| Formula | Space group | Theory | Hill shear modulus [GPa] | Modulus of elasticity (Hill average) [GPa] | Stiffness matrix element C11 [GPa] | Stiffness matrix element C12 [GPa] | Stiffness matrix element C13 [GPa] | Stiffness matrix element C33 [GPa] |
|---|---|---|---|---|---|---|---|---|
| In6Te3Se2S | P3m1 | PET-OMat-S+D3(BJ) (machine-learned potential) | 13.12 | 33.87 | 57.66 | 20.85 | 14.77 | 35.58 |